Relaxed structures from a DFT study of the aqueous equilibrium [Ge(C2O4)(OH)4]²⁻ + C2H2O4 ⇌ [Ge(C2O4)2(OH)2]²⁻ + 2 H2O; ligand, in any protonation state: oxalate

They can include metastable forms and fragments. Learned potentials proposed many of the starting structures.

A dissolved species (4 C, 1 Ge, 2 H and 10 O atoms, charge -2, singlet), relaxed in B3LYP-D4 in a continuum of water:
17
pbc="F F F"
Ge -0.037 -0.67 -0.33
O -0.904 -1.14 1.352
C -1.854 -0.351 1.741
O -2.515 -0.486 2.761
C -2.103 0.839 0.765
O -1.317 0.83 -0.26
O -2.969 1.673 0.993
O 0.828 0.29 -1.789
C 1.722 1.165 -1.451
O 2.371 1.849 -2.229
C 1.918 1.283 0.09
O 1.157 0.486 0.764
O 2.729 2.068 0.564
O -1.198 -1.526 -1.441
O 1.144 -2.057 -0.231
H -0.855 -2.405 -1.661
H 1.882 -1.849 0.361

A dissolved species (4 C, 1 Ge, 2 H and 10 O atoms, charge -2, singlet), relaxed in B3LYP-D4 in a continuum of water:
17
pbc="F F F"
Ge 0.574 -0.164 0.318
O -0.158 1.423 -0.609
C -0.854 2.222 0.129
O -1.397 3.252 -0.248
C -0.958 1.754 1.612
O -0.338 0.64 1.84
O -1.573 2.405 2.443
O -1.153 -1.022 -0.129
C -1.195 -1.616 -1.274
O -2.161 -2.209 -1.737
C 0.144 -1.518 -2.066
O 1.058 -0.846 -1.441
O 0.274 -2.039 -3.164
O 2.136 0.766 0.51
O 1 -1.687 1.235
H 2.87 0.172 0.728
H 1.731 -1.532 1.853

A dissolved species with 12 outer waters (4 C, 1 Ge, 26 H and 22 O atoms, charge -2, singlet), relaxed in B3LYP-D4 in a continuum of water:
53
pbc="F F F"
Ge 0.11 -0.216 -0.606
O -1.028 -0.413 0.938
C -1.86 0.546 1.162
O -2.605 0.604 2.136
C -1.83 1.657 0.074
O -0.957 1.43 -0.848
O -2.581 2.622 0.13
O 1.293 0.441 -1.975
C 2.189 1.302 -1.615
O 2.953 1.874 -2.38
C 2.205 1.566 -0.083
O 1.279 0.924 0.544
O 3.026 2.315 0.433
O -1.007 -1.012 -1.822
O 1.04 -1.72 -0.163
H -0.734 -1.941 -1.986
H 2.006 -1.548 -0.016
O -1.039 0.356 -4.223
H -1.24 -0.301 -4.906
H -1.025 -0.154 -3.377
O 3.652 -1.236 0.452
H 4.254 -1.966 0.245
H 3.5 -1.296 1.431
O -4.996 1.305 -1.158
H -4.476 0.464 -1.208
H -4.319 1.992 -1.04
O 1.326 1.75 -4.9
H 0.536 1.242 -4.608
H 1.917 1.761 -4.125
O 0.586 -2.779 2.398
H -0.012 -2.178 2.891
H 0.633 -2.404 1.489
O 2.945 -1.433 3.091
H 2.187 -2.038 2.917
H 2.488 -0.579 3.272
O 0.172 -3.602 -1.905
H 0.622 -3.076 -1.199
H -0.359 -4.258 -1.43
O -3.647 -1.084 -1.172
H -3.681 -1.416 -0.262
H -2.682 -1.046 -1.391
O -0.944 -0.891 3.924
H -1.686 -0.465 3.445
H -1.261 -1.036 4.829
O -5.426 1.102 1.639
H -5.382 1.184 0.661
H -4.49 1.008 1.897
O 1.267 0.793 3.374
H 0.482 0.253 3.611
H 1.207 0.908 2.404
O 5.26 3.587 -0.706
H 4.461 3.129 -0.367
H 5.67 3.972 0.083
